{"compound": "stannite CuZn₂GaS₄", "method": "r²SCAN+rVV10", "theoretical density [g/cm^3]": 4.32, "formation energy with respect to competing phases [meV/atom]": 3, "atomisation energy per atom [eV atom⁻¹]": 3.69}
{"compound": "SiSe", "space_group": "P21/c", "method": "r²SCAN+rVV10", "theoretical density [g/cm^3]": 3.63, "formation energy with respect to competing phases [meV/atom]": 47, "atomisation energy per atom [eV atom⁻¹]": 4.09}
{"compound": "Sr4Pt", "space_group": "Cmce", "method": "r²SCAN+rVV10", "theoretical density [g/cm^3]": 4.02, "formation energy with respect to competing phases [meV/atom]": 1, "atomisation energy per atom [eV atom⁻¹]": 3.20, "DOS at the Fermi level [per eV per atom]": 0.64}
{"compound": "monoclinic Co₃Pd₄", "space_group": "C2/m, no. 12", "method": "DFT (PBEsol)", "theoretical density [g/cm^3]": 10.99, "formation energy with respect to competing phases [meV/atom]": 68, "DOS at the Fermi level [per eV per atom]": 1.01}